crystal & system & theory & remark & result \\
\hline
am-Al2O3 with a surface OH concentration of 7.2 per nm² & O atom (in H2O; bonded to 2 H, and to Al of the surface; donating 2 H bonds to O) of reacted OH (turned into H2O (with H from the slab, on Al)), θ = 0.90 nm⁻² & r2SCAN ΔSCF on r2SCAN+rVV10 geometries & its lab check passed, but had no case like this; one small patch, and a learned potential made the glass; the surface is metastable, as it has a lower form; other products may be lower & EB(O 1s) (adsorbate-free surface E_vac = 0, calibrated to one experimental line) 538.03 eV; O 1s binding energy shift relative to the substrate peak 2.00 eV; initial-state contribution to the O 1s core-level shift relative to the substrate peak 1.02 eV; relaxation contribution to the O 1s chemical shift with respect to the substrate peak 0.98 eV \\
bare β-Si3N4(0001) & O atom (bonded to C and Al, and to Si of the surface) of intact adsorbed AlMe2(OiPr), coverage 0.67 per nm² & PBEsol ΔSCF on r2SCAN+rVV10 geometries & its lab check passed, but had no case like this; the surface is metastable, as it has a lower form; at best metastable, as a reacted form is lower & EB(O 1s) (adsorbate-free surface E_vac = 0, calibrated to one experimental line) 539.20 eV \\
clean NiSi(010) (Pnma setting, b the shortest axis) & O atom (bonded to H and C, and to Si of the surface) of intact adsorbed tBuOH, θ = 0.89 nm⁻² & PBEsol ΔSCF on r2SCAN+rVV10 geometries & its lab check passed, but had no case like this; the thin slab distorts; the surface is metastable, as it has a lower form & O 1s binding energy (referenced to the Fermi level, calibrated to one measured line) 533.68 eV \\
bare, unpassivated (10-10) AlN & O atom (in C6O5W; bonded to C, and to Al of the surface; O-C 1.28 Å, O-surface Al 1.90 Å) of reacted W(CO)6 (split into C6O5W (on Al and N) and O (on Al)), θ = 1.08 nm⁻² & r2SCAN ΔSCF on r2SCAN+rVV10 geometries & its lab check passed, but had no case like this; other products may be lower & EB(O 1s) (adsorbate-free surface E_vac = 0, calibrated to one experimental line) 536.91 eV \\
bare Ge(100), with buckled dimers (p(2×2)) & O atom (bonded to 2 Ge of the surface) of adsorbed atomic O, coverage 0.78 per nm² & HSE06 ΔSCF on r2SCAN+rVV10 geometries & a bond of the surface opens & EB(O 1s) (adsorbate-free surface E_vac = 0, calibrated to one experimental line) 534.66 eV \\
W(110)–amorphous SiO2–W(110) junction with O added at an areal density of 1.8 nm⁻² & O atom (bonded to 1 Si at 1.64 Å and 2 W at 2.07 to 2.20 Å; 2.5 Å from the defect's centre; 1.6 Å into the amorphous SiO2 from the electrode's outer plane) at a W vacancy (in the electrode's outer plane) in a stack & PBEsol ΔSCF on r2SCAN geometries & atoms' shifts narrowly missed their lab check; one small model of the interface; the stack has a lower, rebuilt form; the oxide's binding energies are probably too high & O 1s BE (vs. EF, calibrated to one measured line) 531.61 eV \\
monoclinic HfO2(010) slab contacted on both sides by TiN(001), with a surplus of 3.7 O atoms nm⁻² & O atom (bonded to 3 Hf at 2.01 to 2.15 Å; 2.7 Å from the defect's centre; 4.3 Å into the monoclinic HfO2(010) from the electrode's outer plane) at N on O's site (2.1 Å into the monoclinic HfO2(010) from the electrode's outer plane) in a stack & PBEsol ΔSCF on r2SCAN geometries & atoms' shifts narrowly missed their lab check; one small model of the interface; the oxide's binding energies are probably too high & O 1s BE (vs. EF, calibrated to one measured line) 530.50 eV \\
clean (001)-oriented monoclinic HfO2 surface & surface O atom (bonded to 2 Hf, and to O of the adsorbate; 0.3 Å below the adsorbate-free surface's top heavy atom) beside adsorbed atomic O, θ = 0.95 nm⁻² & HSE06 ΔSCF on r2SCAN+rVV10 geometries & its lab check passed, but had no case like this; the surface is metastable, as it has a lower form; less sure, as electrons probably drifted into a level that the hole pulls down & EB(O 1s) (adsorbate-free surface E_vac = 0, calibrated to one experimental line) 537.92 eV; O 1s binding energy shift relative to the substrate peak 1.88 eV \\
hydroxylated β-Ga2O3(010) surface with 5.8 terminal and 5.8 bridging OH groups per nm² & surface O atom (bonded to Ga, and to Mo of the adsorbate; 1.7 Å below the adsorbate-free surface's top heavy atom) beside intact adsorbed MoF6, θ = 0.73 nm⁻² & HSE06 ΔSCF on r2SCAN+rVV10 geometries & its lab check passed, but had no case like this; at best metastable, as a reacted form is lower; a bond of the surface opens; less sure, as electrons probably drifted into a level that the hole pulls down & EB(O 1s) (adsorbate-free surface E_vac = 0, calibrated to one experimental line) 537.32 eV; O 1s binding energy shift relative to the substrate peak 1.57 eV \\
bare bixbyite In2O3(111) & surface O atom (bonded to 3 In, and to C of the adsorbate; 0.2 Å above the adsorbate-free surface's top heavy atom) beside intact adsorbed hexafluoroacetylacetone (enol), coverage 0.56 per nm² & HSE06 ΔSCF on r2SCAN+rVV10 geometries & its lab check passed, but had no case like this & EB(O 1s) (adsorbate-free surface E_vac = 0, calibrated to one experimental line) 536.51 eV; O 1s binding energy shift relative to the substrate peak 1.61 eV \\
α-cristobalite SiO2(101) with 4.9 single silanols per nm² & surface O atom (bonded to Si, and to Sb of the adsorbate; 0.4 Å below the adsorbate-free surface's top heavy atom) beside the adsorbed product of the step O-Sb(OEt)2* + Te(SiMe3)2 → O-Sb(OEt)(Te(SiMe3))* + SiMe3(OEt) (earlier: Sb(OEt)3 binds at O-H and loses OEt as EtOH), coverage 0.61 per nm² & r2SCAN ΔSCF on r2SCAN+rVV10 geometries & its lab check passed, but had no case like this; the product may have lower forms; less sure, as electrons probably drifted into a level that the hole pulls down & EB(O 1s) (adsorbate-free surface E_vac = 0, calibrated to one experimental line) 536.75 eV; O 1s binding energy shift relative to the substrate peak -1.22 eV; relaxation contribution to the O 1s chemical shift with respect to the substrate peak -0.90 eV \\
Si(100)-2×1 surface saturated with H–Si–Si–OH dimers, all oriented the same way within a row & O atom (in a molecule with no bond to the surface; bonded to C and Si; accepting 2 H bonds from O) of intact adsorbed SiMe3(OMe), θ = 0.85 nm⁻² & HSE06 ΔSCF on r2SCAN+rVV10 geometries & its lab check passed, but had no case like this; the surface is metastable, as it has a lower form & EB(O 1s) (adsorbate-free surface E_vac = 0, calibrated to one experimental line) 537.67 eV \\
Si0.5Ge0.5(100), with OH on each dimer's Si and H on its Ge, on alternate sides of the row & surface O atom (bonded to Si, and to Ti of the adsorbate; level with the adsorbate-free surface's top heavy atom) beside the adsorbed product of the step O-H* + Ti(NMe2)4 → O-Ti(NMe2)3* + HNMe2, coverage 0.82 per nm² & r2SCAN ΔSCF on r2SCAN+rVV10 geometries & its lab check passed, but had no case like this; one random arrangement of the alloy; the product may have lower forms & EB(O 1s) (adsorbate-free surface E_vac = 0, calibrated to one experimental line) 534.74 eV \\
hydroxylated m-ZrO2(-111) at a bridging OH coverage of 4.5 nm⁻² & surface O atom (bonded to 3 Zr, and to Si of the adsorbate; 1.0 Å below the adsorbate-free surface's top heavy atom) beside intact adsorbed SiH2Cl2, θ = 0.75 nm⁻² & r2SCAN ΔSCF on r2SCAN+rVV10 geometries & its lab check passed, but had no case like this; at best metastable, as a reacted form is lower; a bond of the surface opens & EB(O 1s) (adsorbate-free surface E_vac = 0, calibrated to one experimental line) 535.11 eV; O 1s binding energy shift relative to the substrate peak 0.44 eV; initial-state contribution to the O 1s core-level shift relative to the substrate peak 0.16 eV; relaxation contribution to the O 1s chemical shift with respect to the substrate peak 0.28 eV \\
bare Ta(110) & O atom (bonded to 3 Ta of the surface) of reacted NO (split into N (on Ta) and O (on Ta)), coverage 0.81 per nm² & r2SCAN ΔSCF on r2SCAN+rVV10 geometries & other products may be lower & O 1s binding energy (referenced to the Fermi level, calibrated to one measured line) 530.59 eV \\
bare (100) face of diamond, reconstructed 2×1 with symmetric dimers & O atom (in C5H7O2; bonded to 2 C) of reacted acetylacetone (enol) (split into C5H7O2 (on C) and H (on C)), θ = 0.99 nm⁻² & PBEsol ΔSCF on r2SCAN+rVV10 geometries & other products may be lower & EB(O 1s) (adsorbate-free surface E_vac = 0, calibrated to one experimental line) 537.53 eV \\
(001)-oriented anatase TiO2 after surface hydroxylation (4.7 × 10¹⁴ terminal OH groups/cm²) & surface O atom (bonded to H and Ti, and to Ti of the adsorbate; donating an H bond to O; 0.3 Å above the adsorbate-free surface's top heavy atom) beside the adsorbed product of the step O-Ti(OtBu)3* + H2O → O-Ti(OH)(OtBu)2* + tBuOH (earlier: Ti(OtBu)4 binds at O-H and loses OtBu as tBuOH), θ = 0.78 nm⁻² & PBEsol ΔSCF on r2SCAN+rVV10 geometries & its lab check passed, but had no case like this; the real surface's full reconstruction is left out; the product may have lower forms & EB(O 1s) (adsorbate-free surface E_vac = 0, calibrated to one experimental line) 536.85 eV; O 1s binding energy shift relative to the substrate peak 1.17 eV \\
Ir(111)-(2×2) with 0.25 ML of O in fcc sites & surface O atom (bonded to Ir, and to W of the adsorbate; 0.8 Å above the adsorbate-free surface's top heavy atom) beside reacted WOCl4 (split into Cl3OW (on Ir and O) and Cl (on Ir)), θ = 0.98 nm⁻² & RPBE ΔSCF on r2SCAN+rVV10 geometries & its lab check passed, but had no case like this; other products may be lower & O 1s binding energy (referenced to the Fermi level, calibrated to one measured line) 530.35 eV \\
metal-insulator-metal stack (amorphous ZrO2, TiN(001) electrodes, O excess of 5.2 atoms/nm²) & added O atom (bonded to 5 Ti at 2.00 to 2.31 Å; in the electrode's outer plane) at O on N's site (in the electrode's outer plane) in a stack & PBEsol ΔSCF on r2SCAN geometries & atoms' shifts narrowly missed their lab check; one small model of the interface; the oxide's binding energies are probably too high & O 1s BE (vs. EF, calibrated to one measured line) 530.53 eV \\
(0001)-oriented wurtzite-phase ZnO, surface-hydroxylated to 5.6 bridging OH groups/nm² & surface O atom (bonded to Zn, and to Si of the adsorbate; accepting an H bond from O; 0.7 Å above the adsorbate-free surface's top heavy atom) beside reacted Si2Cl6 (split into Cl5Si2 (on O) and Cl (on Zn)), θ = 0.92 nm⁻² & PBEsol ΔSCF on r2SCAN+rVV10 geometries & its lab check passed, but had no case like this; the slab has an unscreened polarization field; the slab's own field lowers the top's lines by roughly 0.2 eV against the substrate's; other products may be lower & EB(O 1s) (adsorbate-free surface E_vac = 0, calibrated to one experimental line) 534.27 eV; O 1s binding energy shift relative to the substrate peak 0.75 eV \\
bare Pd(111) & O atom (in OH; bonded to H, and to Pd of the surface; accepting an H bond from O) of reacted H2O2 (split into 2 × OH (on Pd)), coverage 0.95 per nm² & PBEsol ΔSCF on r2SCAN+rVV10 geometries & other products may be lower & O 1s binding energy (referenced to the Fermi level, calibrated to one measured line) 529.61 eV \\
adsorbate-free Ni(111) & O atom (in ClMoO2; bonded to Mo, and to Ni of the surface) of reacted MoO2Cl2 (split into ClMoO2 (on Ni) and Cl (on Ni)), θ = 1.20 nm⁻² & r2SCAN ΔSCF on r2SCAN+rVV10 geometries & its lab check passed, but had no case like this; other products may be lower & O 1s binding energy (referenced to the Fermi level, calibrated to one measured line) 530.06 eV \\
adsorbate-free Pt(111) & O atom (in C5O5W; bonded to C; O-C 1.16 Å; one of 4 alike) of the adsorbed product of the step W(CO)6 → W(CO)5* + CO*, θ = 0.94 nm⁻² & r2SCAN ΔSCF on r2SCAN+rVV10 geometries & its lab check passed, but had no case like this; the program warned about the relaxation's electronic state; the product may have lower forms & O 1s binding energy (referenced to the Fermi level, calibrated to one measured line) 530.94 eV \\
hydroxylated hexagonal La2O3(0001) (10.0 OH/nm²) & surface O atom (bonded to 2 H and 2 La; donating an H bond to Cl, donating an H bond to O; 0.2 Å above the adsorbate-free surface's top heavy atom) beside intact adsorbed MoO2Cl2, θ = 0.83 nm⁻² & r2SCAN ΔSCF on r2SCAN+rVV10 geometries & its lab check passed, but had no case like this; one of several forms of this termination; the surface is metastable, as it has a lower form; partly dissociated, with a bond stretched by over 18%; a bond of the surface opens; a little less sure, as it converged slowly & EB(O 1s) (adsorbate-free surface E_vac = 0, calibrated to one experimental line) 536.12 eV \\
amorphous Ta2O5 with 4.7 OH per nm² & O atom (in C6H17HfN2O; bonded to H and Hf; accepting 2 H bonds from O) of the adsorbed product of the step O-Hf(NEtMe)3* + H2O → O-Hf(NEtMe)2(OH)* + HNEtMe (earlier: Hf(NEtMe)4 binds at O-H and loses NEtMe as HNEtMe), coverage 0.79 per nm² & PBEsol ΔSCF on r2SCAN+rVV10 geometries & its lab check passed, but had no case like this; one small patch, and a learned potential made the glass; the surface is metastable, as it has a lower form; the product may have lower forms & EB(O 1s) (adsorbate-free surface E_vac = 0, calibrated to one experimental line) 536.20 eV; O 1s binding energy shift relative to the substrate peak 0.85 eV \\
bare, unpassivated (100) TiN & O atom (bonded to C and Si, and to Ti of the surface; O-C 1.43 Å, O-Si 1.70 Å, O-surface Ti 2.21 Å) of intact adsorbed Si(OEt)4, θ = 0.86 nm⁻² & r2SCAN ΔSCF on r2SCAN+rVV10 geometries & its lab check passed, but had no case like this; the hole is probably overscreened in this small cell & O 1s binding energy (referenced to the Fermi level, calibrated to one measured line) 533.51 eV \\
bare, unpassivated (100) MgO & surface O atom (bonded to 4 Mg, and to Zr of the adsorbate; 0.4 Å above the adsorbate-free surface's top heavy atom) beside intact adsorbed Zr(NMe2)4, θ = 0.71 nm⁻² & r2SCAN ΔSCF on r2SCAN+rVV10 geometries & its lab check passed, but had no case like this & EB(O 1s) (adsorbate-free surface E_vac = 0, calibrated to one experimental line) 534.00 eV; O 1s binding energy shift relative to the substrate peak 0.13 eV; initial-state contribution to the O 1s core-level shift relative to the substrate peak 0.75 eV; relaxation contribution to the O 1s chemical shift with respect to the substrate peak -0.62 eV \\